LAK on r²SCAN geometries run on amorphous InGaZnO4, Zn atom (bonded to 5 O; to 4 O without the defect; 2.81 Å from the defect) at an O vacancy holding two H (charge +2; as one H on metal and a hydroxyl; the missing O was bonded to 3 In and 1 Zn; nearest metals In at 2.0 Å, In at 2.3 Å, In at 2.4 Å, Zn at 2.4 Å and Zn at 3.0 Å) (remark: such values missed their lab check; a learned potential made the glass) finished: quadrupole coupling C_Q of ⁶⁷Zn = 30.9 MHz